HSE06 predicts that Pt substituting for Ti in antiferrodistortive SrTiO3 (charge -1, spin 1/2, about C1 symmetry, nucleus: O with 1 Ti at 1.81 Å, 1 Pt at 2.17 Å and 3 Sr at 2.53 to 2.91 Å, 2.17 Å from the atom with the most spin) (remark: some of the distortion may be the host's own) has a p-projected spin magnetization within the atom's PAW sphere of 0.086 electrons.

r²SCAN+rVV10//rev-vdW-DF2 predicts that MoO2F2* → MoO2F* + F* on Mo(110) precovered with 10.7 CO/nm² (periodic surface cell of 1.12 square nanometres) (remark: the same calculation in rev-vdW-DF2 missed its lab check on clean surfaces' barriers; the barrier may be too high, as the path starts above the reactants' lowest state; the layer rearranges into a higher form than its reference, and a lower one may exist; any barrier to entering the layer is left out) has a transition-state energy referenced to the vapor-phase reactant of -1.66 eV.

PBEsol gives Bi 5-mer on clean Ge(100) reconstructed p(2×2) with buckled dimers (lowest-lying isomer found, unreacted with the support) (remark: the same calculation in r2SCAN+rVV10 missed its lab check) an E_b/n relative to isolated gas-phase atoms (positive = bound) of 3.10 eV and an energy to split into supported clusters of 3 and 2 atoms of -0.13 eV.

RPBE//rev-vdW-DF2 gives the reaction NiCl* → Ni* + Cl* on Ni-terminated δ-Ni2Si(100) (axes b < a < c) precovered with 15.3 Si per nm² (periodic surface cell of 1.05 square nanometres) (remark: the barrier may be far too high, as the path may not begin at the reactant's lowest pose) an activation barrier for the back reaction starting from separately adsorbed products of 0.86 eV and a change in transition-state energy from the clean surface, with both energies relative to the gas of 0.24 eV.

RPBE on r²SCAN geometries gives substitutional In on the Zr site in amorphous Ni50Zr50 (averaged over sites) (remark: the same calculation in r2SCAN missed its lab check; a learned potential made the glass; only 2 sites gave a value; sites were chosen for an easy hop of the host's atom) an activation energy offset from zirconium self-diffusion by vacancy hopping (migration energy difference minus vacancy binding energy) of 0.02 eV.

r²SCAN+rVV10 gives an O atom (in O2; bonded to O) of reacted O3 (split into H2NO (with NH2 from the slab, with no bond to the surface) and O2 (on Ga)) on GaN(10-10) with one NH2 on each surface Ga atom and one H on each surface N atom (1.01 nm⁻² coverage) (remark: other products may be lower) an O-O bond distance of 1.38 Å and a vertical distance above the highest heavy atom of the adsorbate-free surface of 0.7 Å.

PBEsol gives Sn segregated at the Σ7 (321)[-111] symmetric tilt grain boundary in fcc Ir (solute concentration at the boundary of 1 atom/0.83 nm²) (remark: only its sign in r2SCAN was checked against measurements) a change in Griffith work of interfacial separation per solute atom (Rice-Wang, negative if embrittling), solute at the energetically preferred site on either fracture surface of -2.54 eV.

harmonic transition-state theory on RPBE//rev-vdW-DF2 gives the reaction Rh(MeCp)(chd)* → Rh(cyclo[CH2CHCHCHCHCH])(MeCp)* + H* on Rh(211) precovered with 7.9 O per nm² (1.78 nm² cell, chd: 1,3-cyclohexadiene) (remark: the surface itself rearranges; the layer rearranges into a higher form than its reference, and a lower one may exist; may be too fast, as any rise to the separated fragments isn't counted) a base-10 logarithm of the reaction probability per incident gas molecule at 300 °C, if not blocked by the layer of -40.2.

HSE06 predicts that a V_O + NH complex near the a-SiO2/a-InGaZnO4 interface (in the amorphous InGaZnO4, 0.7 Å away from interface 2) (remark: one site in one model; a metastable level; the passivant doesn't stay bonded at the defect; this method missed its lab check) has a defect level (+1/0) above E_V of a-InGaZnO4 of 1.12 eV.

r²SCAN with semicore states gives an O atom (bonded to 2 Ga and 1 Zn at 1.79 to 2.00 Å) in amorphous gallium-zinc oxide (5:1 Ga:Zn) (defect-free, melt-quenched sample 8) (remark: such values missed their lab check; a learned potential made the glass) an oxygen-17 quadrupolar coupling C_Q of 5.68 MHz.

B3LYP-D4/C-PCM with no outer waters gives Cr(C4H5O6)(H2O)4²⁺ (aq) (octahedral, quartet, ligand bound by 1 alcohol OH and 1 carboxyl O, protonated at alcohol O, carboxyl O and coordinated alcohol O; ligand, in any protonation state: L-tartrate) a Cr–O(carboxyl) bond length of 1.923 Å, a d(Cr–OH, ligand alcohol) of 1.991 Å, a shortest Cr–O(water) distance of 1.998 Å and a longest Cr–OH2 bond length of 2.021 Å.

r²SCAN predicts that rutile GeO2 (P42/mnm) with F on 1.04% of the O sites (7.5×10²⁰ cm⁻³) (periodic array of neutral dopants, at the undoped r2SCAN lattice, no spin-orbit coupling) (remark: not checked against measurements) has a Fermi level referenced to the CBM in the charged, jellium-compensated undoped cell with as many conduction electrons of 0.897 eV.

r²SCAN gives Cu impurity at the coincidence interface of (111)-oriented Ir and (0001)-oriented Ti (in place of iridium at 3.3 Å from the interface, solute coverage of one atom per 1.02 nm², 16 surface cells matched to 13, twisted by 13.9°, titanium under 2.7% and 2.7% strain) (remark: not checked against measurements; an idealized interface, with no sites tried inside the Ti; the interface's composition is only metastable; a lower structure may exist) a solute binding energy relative to a substitutional site in bulk Ir, negative if bound of -0.24 eV.

HISS predicts that Se substituting for O in wurtzite ZnO (net spin moment: 1 μB for charge +1, 0 μB for charge 0) (remark: such values missed their lab check) has a 0 K emission peak width (FWHM) for capture of a CBM electron by the +1 charge state of 0.41 eV.

ωB97X-D3(BJ) gives the reactant adduct in the vapor-phase ligand-exchange step NbH2Cl3 + SiH4 → NbH3Cl2 + SiH3Cl (multiplicity = 1) an entropy relative to the separated reactants at 298 K and 1 bar of -136.3 J/(mol K), a length of the additional Nb-Si bond between the two reactants of 3.24 Å, a MBO of the extra Nb–Si bond between the two reactants of 0.20 and a Hirshfeld partial charge summed over the first reactant's atoms of -0.07 e.

HSE06 gives Zn substituting for Ge in rutile GeO2 (charge -1, spin 1/2, about D2h symmetry, nucleus: Ge with 6 O at 1.87 to 1.91 Å, 5.74 Å from the atom with the most spin, mean of 2 alike) a nuclear quadrupole coupling constant C_Q of ⁷³Ge of 18.3 MHz, an EFG asymmetry (V_xx − V_yy)/V_zz of 0.85 and a N↑ − N↓ in the atom's Voronoi cell of 0.000 electrons.

HSE06 gives La on Hf's site near the interface of monoclinic HfO2(001) on amorphous SiO2 (0.9 Å into monoclinic HfO2 from interface 2, site bonded to 7 O) (remark: one site in one model; involves a charge at which the stack's own anions bond to each other; this method missed its lab check) an ε(+1/-1) − E_VBM (monoclinic HfO2) of 1.49 eV, a (+1/-1) CTL below the CBM of m-HfO2 of 4.19 eV, a defect level (+1/-1) above E_V of a-SiO2 of 2.10 eV and a CTL (+1/-1) depth below the a-SiO2 CBM of 5.37 eV.

HSE06 gives N on O's site next to Zr on Al's site in α-Al2O3 [R-3c] (charge +1, spin 1/2, about C1 symmetry, nucleus: N with 3 Al at 1.91 to 2.05 Å and 1 Zr at 2.18 Å, part of the defect and with the most spin) a ¹⁴N principal hyperfine coupling constant (smallest in magnitude) of -15.7 MHz, an intermediate-magnitude principal value of the ¹⁴N hyperfine tensor of -16.2 MHz, an A(¹⁴N) principal value (largest in magnitude) of 97.6 MHz and a core-polarization correction to the ¹⁴N Fermi-contact hyperfine coupling of -37.4 MHz.

HSE06 gives Mg substituting for Ga paired with Ge substituting for Ga in β-Ga2O3 (charge +1, spin 1/2, on the Ga site with 4 O at a mean 1.84 Å and the Ga site with 6 O at a mean 2.00 Å, about C1 symmetry, nucleus: Ga with 4 O at 1.82 to 1.91 Å, 3.27 Å from the atom with the most spin) (remark: the sign means little, as η is near 1) a nuclear quadrupole coupling constant (NQCC) of gallium-69 of 26.1 MHz and an EFG asymmetry (V_xx − V_yy)/V_zz of 0.95.

PBEsol gives random substitution of ruthenium by arsenic in hexagonal Ru [No. 194] (c = 12.0/100 per lattice site) a g(E_F), electronic density of states per atom at the Fermi level of 0.85 states/(eV atom).

PBE0-D3(BJ)/SMD//B3LYP-D4 gives the aqueous cleavage of the Si-N bond of Si(NH2)2-NH in the ring Si(NH2)2NH(SiH2NH)3 (a cluster model of silicon nitride) by F⁻ (3 further explicit waters, etchant at 1 mol/L, associative path) (remark: this method missed its lab check; the change with temperature is unreliable; ωB97M-V's Si-N barriers are far below those from measured etch rates) a log10 of the Eyring rate constant per bond (s⁻¹) at 80 °C and 1 M etchant of -1.6.

HSE06-D3(BJ) on r²SCAN+rVV10 geometries predicts that HfSSe over SnS2 (S, Hf and Se planes from the bottom up) under AbC AcB-to-AbC BaC sliding (anion positions in capital letters, lowest plane first, strained to remove the lattice mismatch) (remark: not checked against measurements) has a change in electrostatic potential difference across the slab (vacuum above minus vacuum below) of -19.6 mV and a switchable out-of-plane polarization P_2D (half the absolute change in dipole per area) of 0.087 pC/m.

r²SCAN + transition-state theory with a kT/h prefactor predicts that O vacancy close to the Si(110)/SiO2 interface (2.6 Å into the amorphous SiO2 from interface 1, total charge 0, reaction: Si-Si + H2 → Si-H + H-Si) (remark: one path at one site in one model; may include a change elsewhere in the stack; not checked against measurements) has a decadic logarithm of the forward rate constant in 1/s, corrected for zero-point energy, at 125 °C of -14.7, a decadic logarithm of the forward rate constant in 1/s, corrected for zero-point energy, at 400 °C of -3.2, a log10 of the backward rate constant in s⁻¹, including ZPE correction, at 125 °C of -22.7 and a log10 of the backward rate constant in s⁻¹, including ZPE correction, at 400 °C of -7.9.

DD-PBE0 on HSE06 geometries gives Sb substituting for N in wurtzite AlN [No. 186] (charge +2, spin 1, about Cs symmetry, nucleus: Al with 4 N at 1.84 to 1.95 Å and 1 Al at 2.58 Å, 4.68 Å from the atom with the most spin, mean of 2 alike) (remark: the isotropic part lacks core polarization) an a_iso(²⁷Al) of 5.76 MHz and a ²⁷Al anisotropic hyperfine constant b (A∥ = a + 2b) of 1.28 MHz.